Simulation summary

We ran r2SCAN on SrBiAsO6 (space group P312) and found that its formation enthalpy is -1.69 eV/atom.

When Ga2AlPAs2 (space group I-4m2) (external pressure of 2 GPa) is calculated with SCAN+rVV10, the mean atomic volume is 21.3 Å^3/atom.

When NiPtF6 (space group R-3) (+1.5% (10-10) biaxial strain, out-of-plane dimension fixed) is calculated with PBEsol+DMFT, the largest paramagnetic-state d-shell local moment at long times is 1.918 Bohr magnetons and the maximum instantaneous local moment of a d shell is 1.942 Bohr magnetons.

When TiZrC (space group R-3m) is calculated with PBEsol, the mean atomic volume is 14.8 Å^3/atom.

We ran GFN1-xTB (tight binding) on ordered Ge0.5Si0.5C (space group P-6m2) (+0.5% uniaxial strain parallel to [11-20]) and found that its E_strained − E_unstrained is 0.428 meV/atom and its longitudinal stress in uniaxial tension (+) or compression (−) is 1.508 GPa.

We ran r2SCAN on KAlSeTe (space group I2_12_12_1) and found that its mean atomic volume is 32.7 Å^3/atom.

We ran SOGGA on Ba2ScAsO6 (space group Fm-3m) and found that its B0 is 163 GPa.

When CoNiB2 (space group Amm2) (external pressure of 8 GPa) is calculated with optB88-vdW, the electronic DOS in a window of about ±0.2 eV centered on the Fermi energy is 0.508 states/eV per atom and the Fermi velocity averaged over the Fermi surface is 3.334 10⁵ m/s.

We ran r2SCAN on In4AlGaAs4Sb2 (space group P1) and found that its lattice parameter a is 7.479 Å, its lattice parameter b is 7.480 Å, its unit-cell parameter c is 7.480 Å, its density ρ is 5.336 g/cm^3 and its nearest-neighbor distance averaged over all atoms is 2.565 Å.

When Lu2C3N6 (space group C2/m) is calculated with PBEsol, the calculated direct gap Eg,dir is 2.608 eV.

We ran r2SCAN on AlGa2AsO7 (space group Cm) (same cell size and shape as AlGa2PO7) and found that its ⟨ε∞⟩ is 3.261 and its directionally averaged long-wavelength refractive index is 1.806.

When Pd5AgTe (space group P4/mmm) is calculated with HISS (remark: without LO-TO splitting), the top zone-centre optical mode is 216 cm-1.